Within r2SCAN, the uranium zirconium carbide UZr$_{2}$C$_{3}$ (space group P$\bar{3}$m1) is found to have a maximum magnetic moment on an individual atom of 0.93 Bohr magnetons, a magnetization of 0.00 T, an absolute spin polarisation at the Fermi level of 0.00 % and an energy by which FM order is favored over the best competing order of -15 meV per magnetic atom.

Within r2SCAN, the (001) surface of Li2Mo3Se4 (space group P1) is found to have a surface energy per unit area of 0.4 J/m².

the tantalum telluride Ta$_{2}$Te$_{3}$ (space group R$\bar{3}$m) was studied in r2SCAN+rVV10, where its E$_{f}$ equals -0.2 eV per atom.

the platinum copper germanide Pt$_{14}$CuGe (space group P2/m) was studied in r2SCAN, where its bulk modulus B$_{0}$ equals 255 GPa.

Within r2SCAN+rVV10, against HSE06's band edges, an yttrium dopant on a strontium site (Y$_{Sr}$) in strontium lead fluoride SrPbF$_{4}$ (space group P4/mmm) is found to have a depth of the donor charge transition level from the CBM of 0.69 eV and a distance of the deepest charge transition level from the closer band edge of 0.69 eV.

Within SCAN, two-layer pseudowollastonite (CaSiO3) (space group C2/c) is found to have a D$_{calc}$ of 2.95 g/cm3. As measured, it has a density of 2.905 g/cm³ (α, pseudowollastonite).

Within r2SCAN+U+rVV10, the (010) face of Sr$_{4}$CuO$_{8}$ (space group Cc) is found to have a VBM depth below vacuum of 4.5 eV.

Mg3Al6Si2C8 (space group P21/c) was studied in derived from HSE06, and from the study of doping limits (r2SCAN, against HSE06's band edges), where its energy span from the hole-doping limit to the electron-doping limit equals 0.14 eV.